DFT results

Q: What does rev-vdW-DF2 give for MoPt2Se4STe (No. 1)?
A: The formation energy from the elements is -0.31 eV atom⁻¹.

Q: What does PBEsol give for FeRh2Co (No. 119)?
A: The formation energy from the elements is 0.03 eV atom⁻¹.

Q: What does OFR2 give for Ba2MoO4 (I4/mmm) (remark: doubtful: it includes the strain energy of another functional's geometry)?
A: The formation energy from the elements is -2.59 eV atom⁻¹.

Q: What does PBEsol give for Sn3Ge3Si (No. 8)?
A: The formation energy from the elements is 0.06 eV atom⁻¹.

Task: estimate the MACE-MPA-0+D3(BJ) (machine-learned potential) result for ordered In0.2Ga0.2Al0.6P (No. 44).
Answer: formation energy from the elements -0.46 eV atom⁻¹

Task: estimate the PBEsol result for ordered Rb4PtAs0.5P1.5 (No. 8).
Answer: formation energy from the elements -0.32 eV atom⁻¹

Q: What does BLYP give for LaYIrGa (No. 38) (remark: doubtful: it includes the strain energy of another functional's geometry)?
A: The formation energy from the elements is -0.74 eV atom⁻¹.

Task: estimate the SevenNet-l3i5 (machine-learned potential) result for Cu2InSn (No. 59).
Answer: formation energy from the elements 0.01 eV atom⁻¹

Q: What does PET-MAD-S 1.6 (machine-learned potential) give for B2 LuCd?
A: The formation energy from the elements is -0.33 eV atom⁻¹.

Task: estimate the WC result for ordered CuGaTe1.5S0.5 (No. 5) (remark: doubtful: it includes the strain energy of another functional's geometry).
Answer: formation energy from the elements -0.32 eV atom⁻¹

Q: What does r2SCAN give for Ta4CoSi (No. 97)?
A: The formation energy from the elements is -0.43 eV atom⁻¹.

Q: What does HSE06+D3(BJ) give for Ti3Se2 (I4/mmm) (remark: doubtful: it includes the strain energy of another functional's geometry)?
A: The formation energy from the elements is -1.06 eV atom⁻¹.

Q: What does PET-OMat-S (machine-learned potential) give for Ni6CoCu2In6 (No. 148)?
A: The formation energy from the elements is -0.01 eV atom⁻¹.

Q: What does PET-OMat-S (machine-learned potential) give for In5N3As2 (No. 166)?
A: The formation energy from the elements is 0.28 eV atom⁻¹.

Q: What does mBEEF give for ordered Si0.5Ge0.5 (No. 4) (remark: doubtful: it includes the strain energy of another functional's geometry)?
A: The formation energy from the elements is 0.24 eV atom⁻¹.

Q: What does MACE-MPA-0 (machine-learned potential) give for YNiZn4 (No. 187)?
A: The formation energy from the elements is -0.36 eV atom⁻¹.